Simulation summary

Within r2SCAN, Fe₃Rh₂Ir₄ [C2/m, No. 12] is found to have an elastic modulus c46 of 1.7 GPa. Within r2SCAN, Ag₂SnF₇ [C2/c, No. 15] is found to have an elastic modulus c44 of 13.4 GPa, an elastic modulus c55 of 19.8 GPa, an elastic modulus c66 of 28.9 GPa, an elastic modulus c15 of 12.9 GPa, an elastic modulus c25 of 6.8 GPa and an elastic modulus c35 of 5.2 GPa. NdPtSi [I4₁md, No. 109] was studied in r2SCAN, where its elastic modulus c11 equals 172 GPa, its elastic modulus c12 equals 82.2 GPa, its elastic modulus c13 equals 101 GPa, its elastic modulus c33 equals 211 GPa, its elastic modulus c44 equals 38.4 GPa and its elastic modulus c66 equals 47.1 GPa. Within r2SCAN+rVV10, Y₂CuInTe₄ [Cmcm, No. 63] is found to have an elastic modulus c11 of 78.6 GPa, an elastic modulus c12 of 30.8 GPa, an elastic modulus c13 of 20.8 GPa, an elastic modulus c22 of 61.3 GPa, an elastic modulus c23 of 29.7 GPa and an elastic modulus c33 of 75.1 GPa. gadolinium iodate [P2₁/c, No. 14] was studied in r2SCAN, where its elastic modulus c44 equals 18.9 GPa, its elastic modulus c55 equals 16.2 GPa, its elastic modulus c66 equals 20.6 GPa, its elastic modulus c15 equals 1.7 GPa, its elastic modulus c25 equals -8.3 GPa and its elastic modulus c35 equals -4.7 GPa. Within r2SCAN, La₈RhGa₂ [C2/m, No. 12] is found to have an elastic modulus c11 of 40.9 GPa, an elastic modulus c12 of 36.7 GPa, an elastic modulus c13 of 25.5 GPa, an elastic modulus c22 of 63.6 GPa, an elastic modulus c23 of 39.6 GPa and an elastic modulus c33 of 54.9 GPa. C₄H₈Br₂CdN₈ [P2₁/c, No. 14] was studied in r2SCAN+rVV10, where its elastic modulus c11 equals 26.8 GPa, its elastic modulus c12 equals 13.0 GPa, its elastic modulus c13 equals 21.0 GPa, its elastic modulus c22 equals 31.7 GPa, its elastic modulus c23 equals 15.8 GPa and its elastic modulus c33 equals 52.3 GPa. Within r2SCAN, YPdGa₅ [P4/mmm, No. 123] is found to have an elastic modulus c11 of 158 GPa, an elastic modulus c12 of 33.5 GPa, an elastic modulus c13 of 59.9 GPa, an elastic modulus c33 of 156 GPa, an elastic modulus c44 of 36.8 GPa and an elastic modulus c66 of 32.7 GPa. Within r2SCAN, BaCaSn₃ [Cmce, No. 64] is found to have an elastic modulus c44 of 21.3 GPa, an elastic modulus c55 of 21.6 GPa and an elastic modulus c66 of 23.5 GPa. LaCu₂Sn [Pmmn, No. 59] was studied in r2SCAN, where its elastic modulus c11 equals 150 GPa, its elastic modulus c12 equals 56.7 GPa, its elastic modulus c13 equals 60.7 GPa, its elastic modulus c22 equals 117 GPa, its elastic modulus c23 equals 59.4 GPa and its elastic modulus c33 equals 93.3 GPa. LaNi₂Si₂ [P4/nmm, No. 129] was studied in r2SCAN, where its elastic modulus c11 equals 231 GPa, its elastic modulus c12 equals 58.7 GPa, its elastic modulus c13 equals 101 GPa, its elastic modulus c33 equals 178 GPa, its elastic modulus c44 equals 87.3 GPa and its elastic modulus c66 equals 38.7 GPa. Within r2SCAN, P₂TeO₇ [P-1, No. 2] is found to have an elastic modulus c11 of 65.6 GPa, an elastic modulus c12 of 31.0 GPa, an elastic modulus c13 of 14.9 GPa, an elastic modulus c22 of 84.6 GPa, an elastic modulus c23 of 17.4 GPa and an elastic modulus c33 of 60.5 GPa. ZrFeCo₄ [F-43m, No. 216] was studied in r2SCAN, where its elastic modulus c11 equals 238 GPa, its elastic modulus c12 equals 156 GPa and its elastic modulus c44 equals 105 GPa. C₅H₁₀CuO₆ [P2₁, No. 4] was studied in r2SCAN+rVV10, where its elastic modulus c44 equals 7.0 GPa, its elastic modulus c55 equals 12.0 GPa, its elastic modulus c66 equals 14.5 GPa, its elastic modulus c15 equals -1.0 GPa, its elastic modulus c25 equals 3.3 GPa and its elastic modulus c35 equals 5.4 GPa. Within r2SCAN+rVV10, C₁₃H₉BF₂N₂S [Cc, No. 9] is found to have an elastic modulus c44 of 4.5 GPa, an elastic modulus c55 of 8.2 GPa, an elastic modulus c66 of 7.2 GPa, an elastic modulus c15 of 2.8 GPa, an elastic modulus c25 of 1.3 GPa and an elastic modulus c35 of 2.9 GPa. Tl₃SbS₃ [R3m, No. 160] was studied in r2SCAN+rVV10, where its elastic modulus c11 equals 41.2 GPa, its elastic modulus c12 equals 13.8 GPa, its elastic modulus c13 equals 18.8 GPa, its elastic modulus c33 equals 36.0 GPa, its elastic modulus c44 equals 9.9 GPa and its elastic modulus c14 equals -0.4 GPa. Within r2SCAN+rVV10, C9H11MnN9O2 [C2/c] is found to have an elastic modulus c44 of 3.4 GPa, an elastic modulus c55 of 4.1 GPa, an elastic modulus c66 of 5.5 GPa, an elastic modulus c15 of -0.5 GPa, an elastic modulus c25 of 1.5 GPa and an elastic modulus c35 of -0.9 GPa. Na₈SnSi₆O₁₈ [R-3m, No. 166] was studied in r2SCAN, where its elastic modulus c11 equals 211 GPa, its elastic modulus c12 equals 84.1 GPa, its elastic modulus c13 equals 65.8 GPa, its elastic modulus c33 equals 179 GPa, its elastic modulus c44 equals 51.8 GPa and its elastic modulus c14 equals 4.4 GPa. C₂₀H₂₄F₆N₆O₂Si [P-1, No. 2] was studied in r2SCAN+rVV10, where its elastic modulus c11 equals 26.1 GPa, its elastic modulus c12 equals 6.8 GPa, its elastic modulus c13 equals 12.1 GPa, its elastic modulus c22 equals 45.1 GPa, its elastic modulus c23 equals 14.6 GPa and its elastic modulus c33 equals 32.4 GPa. Within r2SCAN+rVV10, C34H26Co2N8O10 [P-1] is found to have an elastic modulus c24 of 5.3 GPa, an elastic modulus c25 of -8.2 GPa, an elastic modulus c26 of -15.7 GPa, an elastic modulus c34 of -6.5 GPa, an elastic modulus c35 of -16.6 GPa and an elastic modulus c36 of -3.7 GPa. Within r2SCAN, NiV₂Se₄ [C2/m, No. 12] is found to have an elastic modulus c11 of 132 GPa, an elastic modulus c12 of 35.7 GPa, an elastic modulus c13 of 41.4 GPa, an elastic modulus c22 of 137 GPa, an elastic modulus c23 of 53.4 GPa and an elastic modulus c33 of 137 GPa. Within r2SCAN, PtSiS [Pca2₁, No. 29] is found to have an elastic modulus c44 of 71.4 GPa, an elastic modulus c55 of 73.7 GPa and an elastic modulus c66 of 75.1 GPa. Within r2SCAN, barium selenate [I4₁/a, No. 88] is found to have an elastic modulus c16 of -16.7 GPa. Within r2SCAN, YTiS₃ [Pnma, No. 62] is found to have an elastic modulus c44 of 24.5 GPa, an elastic modulus c55 of 51.0 GPa and an elastic modulus c66 of 56.6 GPa.